DFT results

low-density a-InGaZnO₄ model with ρ = 5.53 g·cm⁻³, 24 Zn atoms, defect-free, quenched sample 7; HSE06 on r2SCAN geometries (remark: such values missed their lab check; a learned potential made the glass); absolute zinc-67 quadrupolar coupling C_Q averaged over all zinc atoms: 22.9 MHz; mean zinc-67 quadrupolar coupling magnitude C_Q for the 21 atoms with 4 oxygen nearest neighbours: 22.9 MHz; mean zinc-67 quadrupolar coupling magnitude C_Q for the 3 atoms with 5 oxygen nearest neighbours: 22.6 MHz